MgS (R3m) by r²SCAN+D3(BJ) (remark: doubtful: it includes the strain energy of another functional's geometry) → total-energy difference E − E_P42/mnm -31.93 meV atom⁻¹
BeO (F-43m, cubic) by Tersoff (force field) → total-energy difference E − E_P42/mnm -162.8 meV atom⁻¹
Zr$_{2}$N (I4$_{1}$/amd, tetragonal) by DFT-LDA (remark: doubtful: it includes the strain energy of another functional's geometry) → total-energy difference E − E_P42/mnm 3.46 meV atom⁻¹